| compound | system | theory | remark | ΔE_elec of reaction [eV] | thermodynamic driving force as ΔG of reaction at 200 °C, each gas at 1 bar [eV] | thermodynamic driving force as ΔG of reaction at 300 °C, each gas at 1 bar [eV] | thermodynamic driving force as ΔG of reaction at 400 °C, each gas at 1 bar [eV] |
|---|---|---|---|---|---|---|---|
| reaction Ru(EtCp)2(g) + CH3OH(g) → Ru(s) + 2 EtCpH(g) + HCHO(g) | EtCpH: 1-ethylcyclopentadiene | rev-vdW-DF2 | this method missed its lab check, putting depositions too far uphill | 1.26 | 0.17 | -0.03 | -0.22 |
| reaction MoCp(CO)2(NO)(g) + 2 O3(g) → Mo(s) + 3 CO2(g) + HCN(g) + 3 CO(g) + 2 H2(g) | - | optB88-vdW//rev-vdW-DF2 | this method missed its lab check, putting depositions too far uphill | -11.85 | -16.33 | -17.16 | -17.99 |